Rb$_{4}$OSe [Fddd] by HSE06 -> calculated energy gap 2.4 eV